Simulation summary

Formula  Symmetry  System  Theory  Remark  Result
BrC₇F₄N  Pna2₁  at 2 GPa  rVV10  -  hole effective mass (harmonic mean over directions) 2.578 m_e
O₄TiZr  C2/m  +3% strain applied along the [001] axis  v2-sregTM  -  hole effective mass (harmonic mean over directions) 2.283 m_e
O₄PtSe  Cmcm  -  DFT-LDA  -  hole effective mass (harmonic mean over directions) 1.891 m_e
BrCl₅Cs₂Ge  I4mm  -  hybrid DFT (HSE06)  doubtful  hole effective mass (harmonic mean over directions) 1.719 m_e
scheelite-type KTcO4  I41/a  -1.6% biaxial strain in the (001) plane  DFT (PBEsol)  doubtful  hole effective mass (harmonic mean over directions) 4.627 m_e
C₂H₁₂F₆N₆Ti  C2/m  -  r2SCAN+rVV10  doubtful  hole effective mass (harmonic mean over directions) 2.194 m_e
BaGa₂In₂O₇  R32  -  DFT (r2SCAN)  doubtful  hole effective mass (harmonic mean over directions) 6.635 m_e
BeMg2Te3  Cmc21  -  mBJ  -  hole effective mass (harmonic mean over directions) 0.505 m_e; median optical transition energy 5.706 eV
I₂OSe  Pmmn  -  DFT-LDA  doubtful  hole effective mass (harmonic mean over directions) 2.057 m_e
Ba₂GaNbO₆  Fm3̄m  -  DFT (PBEsol)  doubtful  hole effective mass (harmonic mean over directions) 1.278 m_e
α-Bi₂O₅Se  -  -  rVV10  -  hole effective mass (harmonic mean over directions) 1.550 m_e
GeS₄Si  I4̄  -  MS1  -  hole effective mass (harmonic mean over directions) 1.331 m_e
wurtzite-stannite CdCu₂Se₄Si  -  -  DFT (r2SCAN)  -  hole effective mass (harmonic mean over directions) 0.381 m_e; median optical transition energy 4.829 eV
AlBeIrTi  F4̄3m  -  DFT (r2SCAN)  -  hole effective mass (harmonic mean over directions) 0.577 m_e; modulus of rigidity (Hill average) 78.88 GPa; VRH-averaged elastic modulus E 208.0 GPa; c11 235.5 GPa; c12 169.3 GPa
AlInS₃  R3c  -  DFT (PBEsol)  -  hole effective mass (harmonic mean over directions) 0.654 m_e; modulus of rigidity (Hill average) 39.22 GPa; VRH-averaged elastic modulus E 102.5 GPa; c11 153.7 GPa; c12 72.65 GPa
H₇NSSi₂  Cc  -  TASK  doubtful  hole effective mass (harmonic mean over directions) 1.937 m_e
BN  P-6m2  +2% uniaxial strain along [1-100]  DFT-LDA  doubtful  hole effective mass (harmonic mean over directions) 1.293 m_e
Lu₂SSe₂  Immm  -2% strain applied along the [001] axis  mTASK  -  hole effective mass (harmonic mean over directions) 0.439 m_e
BaBiCuSe3  Cmcm  on the lattice of BaBiCuTe3  DFT (r2SCAN)  -  hole effective mass (harmonic mean over directions) 2.313 m_e
argutite (germanium dioxide)  -  -  WC  -  hole effective mass (harmonic mean over directions) 1.228 m_e
AsAu₂Cs₄P  Amm2  -2.4% strain applied along the [100] axis  GLLB-SC  -  hole effective mass (harmonic mean over directions) 1.240 m_e
CH₄N₂Se  Pmc2₁  [100]–[001] shear strain: +3.6%  EV93  -  hole effective mass (harmonic mean over directions) 1.339 m_e
IO₆SrTl  P312  -  DFT (r2SCAN)  doubtful  hole effective mass (harmonic mean over directions) 5.712 m_e
C₄H₉NO₄Se  Pc  at 1.5 GPa  r2SCAN+D3(BJ)  -  hole effective mass (harmonic mean over directions) 1.785 m_e
HgIn₄Sb₄Te  R3m  fixed HgIn₄As₄Te cell  DFT (PBEsol)  doubtful: the gap is so narrow that the bands may be inverted  hole effective mass (harmonic mean over directions) 0.058 m_e
SSeW  P6̄m2  (0001)-plane biaxial strain: +1%  GFN1-xTB (tight binding)  doubtful: it relaxed to a cell whose proportions differ from the given one's by over 8%  hole effective mass (harmonic mean over directions) 1.145 m_e; strain energy per atom 2.405 meV/atom; mean biaxial stress (tension positive) 2.124 GPa
AlO₃Si  P3̄1m  -1% strain applied along the [11̄00] axis  TASK  -  hole effective mass (harmonic mean over directions) 0.886 m_e
SeTe₇W₄  Pm  +1.6% strain applied along the [100] axis  rev-vdW-DF2  -  hole effective mass (harmonic mean over directions) 1.345 m_e; strain energy per atom 2.493 meV/atom; longitudinal stress in uniaxial tension (+) or compression (−) 2.017 GPa
C₁₆H₁₀ZnN₄O₂  P1̄  at 2 GPa  LAK  -  hole effective mass (harmonic mean over directions) 1.823 m_e
Ba₂O₆SnTi  P4/mmm  [001]–[110] shear strain: +3.6%  DFT (r2SCAN)  doubtful  hole effective mass (harmonic mean over directions) 1.168 m_e
H₈N₂S₂Si₄  C2/c  -  r2SCAN+rVV10  -  hole effective mass (harmonic mean over directions) 4.151 m_e; modulus of rigidity (Hill average) 5.67 GPa; VRH-averaged elastic modulus E 14.33 GPa; polycrystalline Poisson's ratio ν (Hill average) 0.264
MgNa₂S₄Ti  I4̄2m  -  DFT (r2SCAN)  -  hole effective mass (harmonic mean over directions) 0.928 m_e; modulus of rigidity (Hill average) 10.39 GPa; VRH-averaged elastic modulus E 28.30 GPa; c11 43.97 GPa; c12 28.93 GPa